{"compound": "1T-HfS₂", "system": "hafnium-site calcium", "method": "r2SCAN+rVV10", "d_NN(Ca–S) at q = -2 [Å]": 2.71, "off-center distance of the Ca dopant, charge state -2 [Å]": 0.00}